| compound | space group | theory | formation energy [eV per atom] |
|---|---|---|---|
| DyCr2C2 | C2/c | PBE | -0.10 |
| Se2TeV2 | R3m | rev-vdW-DF2 | -0.44 |
| CaHfO6PbSn | F-43m | PBEsol | -2.43 |
| MgPbS2 | P3m1 | MACE-MPA-0 (machine-learned potential) | -0.86 |